First-principles data

h-BN (P63/mmc), B on N's site next to Mg on B's site, at the measured lattice, charge +1 by r2SCAN meta-GGA (remark: such values missed their lab check, which had only other elements) => initial-state B 1s core-level shift (CLS) in binding energy vs. pristine bulk, mean over 2 atoms 1.7 Å from the defect centre 1.60 eV, initial-state B 1s BE shift vs. pristine bulk (one atom, 1.9 Å from defect center) 0.84 eV, initial-state B 1s BE shift vs. pristine bulk (one atom, 2.7 Å from defect center) 0.71 eV, initial-state B 1s BE shift vs. pristine bulk (one atom, 2.9 Å from defect center) 1.59 eV, initial-state B 1s core-level shift (CLS) in binding energy vs. pristine bulk, mean over 2 atoms 3.5 Å from the defect centre 1.37 eV